DFT (r2SCAN) gives an O atom (neighbours Ga at 1.85 Å (which has 3 O), Ga at 1.86 Å (5 O), Zn at 2.00 Å (4 O); 2.99 Å from the defect) at an O vacancy (charge +1; the missing O was bonded to 1 In and 2 Ga; nearest metals Ga at 1.7 Å, In at 2.2 Å, Ga at 2.5 Å, Zn at 3.0 Å and Ga at 3.5 Å) in amorphous InGaZnO4 of low density (5.53 g/cm³) (remark: not checked against measurements; a learned potential made the glass; it may ionize in a larger cell; this form is never the stable one in HSE06) a one-third of the trace of the ¹⁷O hyperfine tensor of -49.4 MHz, a ¹⁷O hyperfine coupling A_xx (smallest-magnitude principal value) of -38.5 MHz, an intermediate-magnitude principal value of the ¹⁷O hyperfine tensor of -38.8 MHz and a largest-magnitude ¹⁷O A-tensor principal component of -71.0 MHz.